With r2SCAN+rVV10, we obtain for MoF6 adsorbed on aminated monoclinic HfO2(001), with 3.8 bridging NH2 and 3.8 bridging OH per nm² (coverage 0.95 per nm², reacted: split into MoF5 (on O) and F (on Hf), 1 Mo-F bond opened) (remark: not checked against measurements; the surface is metastable, as it has a lower form; other products may be lower) a ΔE_ads, reactive, from the gas phase (exothermic < 0) of -2.68 eV.

Calculations on one impact of a neutral 50 eV Ar atom on (101) surface of α-cristobalite SiO2 with a single-silanol density of 4.9 per nm² (projectile launched perpendicular to the surface, aimed to miss hydrogen at height 0.1 Å by 0.60 Å and oxygen at depth 0.3 Å by 1.31 Å, 0 K substrate, negative depths lie above the highest host atom) with r2SCAN molecular dynamics (remark: the total energy wasn't well conserved; one trajectory, not a mean) yield a substrate kinetic energy E_k at 28.9 fs of 13.44 eV, a substrate kinetic energy E_k at 34.8 fs of 14.10 eV, a substrate kinetic energy E_k at 53.6 fs of 13.27 eV, a substrate kinetic energy E_k at 74.9 fs of 16.81 eV, a substrate kinetic energy E_k at 167.1 fs of 13.03 eV and a substrate kinetic energy E_k at 272 fs of 9.94 eV.